Calculated properties

second transition state in the aqueous cleavage of the Si-O bond of Si(OH)2-O in the ring Si(OH)2O(SiH2O)4 (a cluster model of SiO2) by HF with H3PO4, 3 further explicit waters, etchant at 1 mol/L, its parts already together, associative path; at this point: H transfer
functional: B3LYP-D4/C-PCM
Si(central)–O(leaving) bond length: 1.838 Å
absolute value of the imaginary frequency: 547 cm^-1